Calculated properties

MoS₂ (molybdenum(IV) sulfide), recoiling Mo atom, 2H polytype, bonded to 6 S, 150-atom supercell at 0 K, r2SCAN+rVV10 lattice, recoil along [-1 0.73 0.27 -0.02], 55° off a bond direction, passing 0.8 Å from the Mo atom 3.1 Å ahead, single trajectory at 42.8 eV recoil by r2SCAN molecular dynamics → recoil atom kinetic energy after 69.3 fs 1.41 eV, recoil atom kinetic energy after 102.54 fs 0.41 eV, recoil atom kinetic energy after 150.75 fs 0.08 eV, recoil atom kinetic energy after 226.68 fs 1.67 eV, recoil atom kinetic energy after 341.88 fs 0.35 eV, recoil atom kinetic energy after 509.46 fs 0.69 eV
InGaZnO4, recoiling O atom, layered, Ga/Zn-ordered structure, axes b < a < c, bonded to 1 Ga and 3 In, 182-atom cell at 0 K, kicked along [1 -0.25 -0.31], 65° from pointing at a bonded neighbour, on a line that passes 0.7 Å from the O atom 4.5 Å ahead, one trajectory after a recoil of 13.1 eV by r2SCAN molecular dynamics (remark: may be off, as a trajectory didn't conserve energy well) → recoil atom kinetic energy after 2.68 fs 12.66 eV, recoil atom kinetic energy after 4.48 fs 12.08 eV, recoil atom kinetic energy after 6.29 fs 11.43 eV, recoil atom kinetic energy after 8.14 fs 10.71 eV, recoil atom kinetic energy after 13.02 fs 8.33 eV, recoil atom kinetic energy after 18.48 fs 5.49 eV